1. 4H-SiC, F-Ti pair (FC–TiSi), 4H polytype, charge 0, spin 1/2, on the hexagonal site of Si and the quasi-cubic site of C, about Cs symmetry, nucleus: C with 4 Si at 1.89 to 1.93 Å, 3.48 Å from the atom with the most spin, mean of 2 alike: HSE06 hybrid DFT isotropic HFCC for ¹³C 26.7 MHz, anisotropic ¹³C HFC A_aniso (A∥ = A_iso + 2A_aniso) 2.86 MHz, spin density integrated over the atom's Voronoi cell 0.034 electrons, site-projected net spin of s character (PAW sphere) 0.004 electrons, p-orbital spin population in the atom's PAW sphere 0.014 electrons
2. C (space group Fd-3m, No. 227), Al-O pair (AlC–OC), charge -2, spin 1/2, about C1 symmetry, nucleus: C with 4 C at 1.48 to 1.56 Å, 1.48 Å from the atom with the most spin: r2SCAN on HSE06 geometries (remark: in a test radical the isotropic part was over 25% off the all-electron value) isotropic HFCC for ¹³C -24.7 MHz, anisotropic ¹³C HFC A_aniso (A∥ = A_iso + 2A_aniso) 1.59 MHz